{"compound": "diamond-cubic Ge", "space_group": "Fd-3m", "system": "Sb on Ge's site next to a vacancy of Ge, at the measured lattice, charge -3, atom: Sb with 6 Ge at 2.66 to 3.28 Å, part of the defect", "method": "r2SCAN ΔSCF", "remark": "such values missed their lab check, which had only other elements; one k-point can split like atoms by about 0.3 eV", "Sb 3d XPS chemical shift vs. Sb on the Ge site (q = +1) [eV]": -1.40, "Sb 3d initial-state CLS vs. Sb_Ge (q = +1) [eV]": -1.39, "final-state screening term in ΔEB(Sb 3d) relative to Sb_Ge(q = +1) [eV]": -0.01}